* scandium tungsten oxide ScW$_{4}$O$_{12}$ (C2/m): r²SCAN+U electronic density of states at the Fermi level N(E$_{F}$) 0.099 per eV per atom
* Y-Co-Ga compound YCoGa$_{6}$ (P4/mmm): r2SCAN reflectivity (450 nm) 55 %, reflectivity (550 nm) 57 %, reflectivity (633 nm) 58 %, reflectivity (650 nm) 58 %
* barium hafnium oxide Ba$_{2}$Hf$_{7}$O$_{16}$ (R$\bar{3}$): r2SCAN ΔE(VB1–VB2) 0.02 eV
* CuSbS (Pnma): r2SCAN elastic constant C$_{11}$ 110 GPa, elastic constant C$_{12}$ 27.5 GPa, elastic constant C$_{13}$ 52.9 GPa, elastic constant C$_{22}$ 114 GPa, elastic constant C$_{23}$ 48.9 GPa, elastic constant C$_{33}$ 86.0 GPa
* Ca-La-Mg compound CaLaMg$_{6}$ (Amm2): r2SCAN elastic constant C$_{44}$ 14.0 GPa, elastic constant C$_{55}$ 15.8 GPa, elastic constant C$_{66}$ 22.6 GPa
* MgFeGe$_{2}$O$_{6}$ (C2/c): r²SCAN+U bulk modulus divided by modulus of rigidity 2.07, speed of longitudinal sound waves 6.73 km s⁻¹, transverse elastic wave velocity v$_{t}$ 3.65 km s⁻¹, average acoustic velocity 4.07 km s⁻¹, Debye temperature 542 K, κ$_{ph}$,min 1.6 W m-1 K-1
* Sc-Pd-Pt-Cu compound ScPdPtCu (F$\bar{4}$3m): r2SCAN real part ε$_{1}$ of the complex permittivity for 633 nm light -5.6, imaginary part of the dielectric function at 633 nm 16
* Fe-Ni-Ga compound FeNi$_{2}$Ga$_{3}$ (P4/mmm): r2SCAN interband imaginary permittivity ε″ at 3 eV 10, interband imaginary permittivity ε″ at 5 eV 11
* potassium bismuth plutonium sulfide K$_{3}$Bi$_{2}$PuS$_{6}$ (C2/m): r²SCAN+rVV10 EFG V$_{zz}$ (Bi) -2.22 ×10²¹ V/m², Bi quadrupolar asymmetry parameter η$_{Q}$ 0.01, abs(C$_{Q}$) for Bi 22.7 MHz, position of the highest-frequency peak in the bismuth NQR spectrum 3.78 MHz
* radium copper chloride Ra$_{2}$CuCl$_{6}$ (P2$_{1}$/c): r²SCAN+rVV10 magnitude of m$_{s}$(Cu) with SOC 0.58 μB, total spin magnetic moment with spin-orbit coupling 1.00 μB per formula unit
* C$_{8}$H$_{14}$CuN$_{4}$O$_{8}$ (P2$_{1}$/c): HSE06 largest unsigned sphere-projected magnetic moment among copper sites 0.77 μB
* TaO$_{2}$F (Cc): r2SCAN EFG V$_{zz}$ (Ta) -44.3 ×10²¹ V/m², Ta quadrupolar asymmetry parameter η$_{Q}$ 0.21, abs(C$_{Q}$) for Ta 3394 MHz, position of the highest-frequency peak in the tantalum NQR spectrum 724 MHz, EFG V$_{zz}$ (F) 10.3 ×10²¹ V/m², F quadrupolar asymmetry parameter η$_{Q}$ 0.28